NiPdRuSi$_6$ (P3m1)
functional: PBE
formation energy: -0.3 eV/atom